Task: estimate the LDA result for SnSiO4 (space group P-421m).
Answer: cell volume per atom 10 A^3/atom

Task: estimate the PBEsol result for Bi_Te in CdZnTe2 (space group P-4m2) (6.25% Bi substitution).
Answer: calculated largest eigenvalue gap in the neighborhood of the Fermi level 0.560 eV and calculated energy of the lowest unoccupied state relative to the highest occupied state 0.000 eV

Task: estimate the LDA result for the (1 0 0) TaMnGe4 surface (space group C2/m) (4.1-Å-thick slab).
Answer: average distance from each atom to its closest neighbor 2.565 Å, slab thickness d between the centres of the outermost atoms 2.574 Å and minimum atomic pair distance r_min 2.530 Å

Task: estimate the PBEsol result for the (1 0 0) matlockite-type BaHCl surface (8.7-Å-thick slab).
Answer: slab thickness d between the centres of the outermost atoms 6.548 Å and minimum atomic pair distance r_min 2.512 Å